3C-silicon carbide [F-43m, no. 216], V_Si[0] center, Si-rich environment, 54 atoms per supercell; revPBE (remark: doubtful: it includes the strain energy of another functional's geometry); formation energy: 7.19 eV